Computed values

[r2SCAN+rVV10] Si(OEt)4 adsorbed on amorphous SiO2 with 4.1 Si-CH3 per nm², coverage 0.69 per nm², intact (remark: one small patch, and a learned potential made the glass): shortest adsorbate-surface H(ads)···O(surf) contact (non-bonded) = 2.54 angstrom